[r2SCAN+rVV10] NbIr₃(110) [Pm3̄m] on top of YScO₃(100) [Pnma] (remark: this method failed a lab check: work of separation): work of separation (WoS) = 2.50 J m⁻²
[r2SCAN+rVV10] CsAu(110) [Pm3̄m] on top of TiO₂(110) [P4₂/mnm]: work of separation (WoS) = 0.433 J m⁻², shortest distance across the interface = 2.92 angstrom, interface dipole potential = -1.84 eV
[r2SCAN+rVV10] Pm-3m TiIr3(110) on F-43m AlSb(110) (remark: this method failed a lab check: work of separation): work of separation (WoS) = 3.11 J m⁻²
[r2SCAN+rVV10] RuSi(100) [P2₁3] on top of PbTe(100) [Fm3̄m]: work of separation (WoS) = 1.60 J m⁻², shortest distance across the interface = 2.67 angstrom, interface dipole potential = 0.151 eV
[r2SCAN+rVV10] P212121 KAs(001) on Pm-3m BaZrO3(100): work of separation (WoS) = 0.729 J m⁻², shortest distance across the interface = 2.65 angstrom, interface dipole potential = -0.838 eV
[r2SCAN+rVV10] Ca₄P₂O(110) [I4/mmm] on top of YCuS₂(100) [Pnma]: work of separation (WoS) = 0.504 J m⁻², shortest distance across the interface = 2.73 angstrom, interface dipole potential = -1.78 eV
[r2SCAN+rVV10] Mg(101̄0) [P6₃/mmc] on top of ZrPtGe(001) [Pnma], lattice match 2: work of separation (WoS) = 2.79 J m⁻², shortest distance across the interface = 2.51 angstrom, ΔΦ (Mg relative to ZrPtGe) = -1.09 eV
[r2SCAN+rVV10] P-4m2 Ga2AsP(100) [zincblende (110)] on P-3m1 SrMg2As2(0001): work of separation (WoS) = 0.851 J m⁻², shortest distance across the interface = 2.45 angstrom, interface dipole potential = 1.43 eV
[r2SCAN+rVV10] CuScO₂(112̄0) [P6₃/mmc] on top of ThOS(001) [P4/nmm]: work of separation (WoS) = 0.766 J m⁻², shortest distance across the interface = 2.49 angstrom, interface dipole potential = -1.28 eV
[r2SCAN+rVV10] TiN(100) [Fm3̄m] on top of Rb₂HgO₂(001) [I4/mmm], lattice match 2 (remark: this method failed a lab check: work of separation): work of separation (WoS) = 0.375 J m⁻²
[r2SCAN+rVV10] InGaO₃(101̄2) [P6₃/mmc] on top of RbSmO₂(101̄1) [R3̄m]: work of separation (WoS) = 1.17 J m⁻², shortest distance across the interface = 1.90 angstrom, interface dipole potential = 3.51 eV
[r2SCAN+rVV10] Ni₃C(011̄2) [R3̄c] on top of WC(112̄0) [P6̄m2]: work of separation (WoS) = 4.57 J m⁻², shortest distance across the interface = 1.83 angstrom, ΔΦ (Ni₃C relative to WC) = -0.244 eV
[r2SCAN+rVV10] InSe(0001) [R3m] on top of CaZn₂As₂(0001) [P3̄m1]: work of separation (WoS) = 0.476 J m⁻², shortest distance across the interface = 2.69 angstrom, interface dipole potential = -0.224 eV
[r2SCAN+rVV10] CdSe(110) [F4̄3m] on top of ScNiBi(110) [F4̄3m]: work of separation (WoS) = 1.50 J m⁻², shortest distance across the interface = 2.42 angstrom, interface dipole potential = 0.464 eV
[r2SCAN+rVV10] HfO₂(101̄) [P2₁/c] on top of AgBr(110) [Fm3̄m]: work of separation (WoS) = 0.916 J m⁻², shortest distance across the interface = 2.08 angstrom, interface dipole potential = -0.792 eV
[r2SCAN+rVV10] Pm-3m SrTiO3(100) on I4/mmm Sr2TiO4(001): work of separation (WoS) = 2.98 J m⁻², shortest distance across the interface = 1.95 angstrom, interface dipole potential = 2.60 eV
[r2SCAN+rVV10] P63/mmc Hf(0001) on P63/mmc BN(0001), fit 2 (remark: this method failed a lab check: work of separation): work of separation (WoS) = 0.709 J m⁻²
[r2SCAN+rVV10] Hf₃AlN(021) [Cmcm] on top of CrB(010) [Cmcm]: work of separation (WoS) = 5.36 J m⁻², shortest distance across the interface = 2.38 angstrom, ΔΦ (Hf₃AlN relative to CrB) = -0.00576 eV
[r2SCAN+rVV10] In₂S₃(001) [I4₁/amd] on top of CdO(100) [Fm3̄m]: work of separation (WoS) = 0.743 J m⁻², shortest distance across the interface = 2.30 angstrom, interface dipole potential = 1.42 eV
[r2SCAN+rVV10] Tb(101̄1) [P6₃/mmc] on top of GeS(100) [Pnma] (remark: this method failed a lab check: work of separation): work of separation (WoS) = 2.36 J m⁻²
[r2SCAN+rVV10] CaF₂(111) [Fm3̄m] on top of LuN(100) [Fm3̄m]: work of separation (WoS) = 0.949 J m⁻², shortest distance across the interface = 2.29 angstrom, interface dipole potential = -0.488 eV
[r2SCAN+rVV10] MoTe₂(001) [P2₁/m] on top of PbSe(100) [Fm3̄m] (remark: this method failed a lab check: work of separation): work of separation (WoS) = 0.378 J m⁻²
[r2SCAN+rVV10] Ag(111) [Fm3̄m] on top of Ti₃Al(0001) [P6₃/mmc]: work of separation (WoS) = 3.18 J m⁻², shortest distance across the interface = 2.80 angstrom, ΔΦ (Ag relative to Ti₃Al) = 0.187 eV
[r2SCAN+rVV10] BiO₂(100) [C2/c] on top of InGaN₂(010) [Pmc2₁] [wurtzite (10-10)]: work of separation (WoS) = 1.06 J m⁻², shortest distance across the interface = 2.18 angstrom, interface dipole potential = -0.939 eV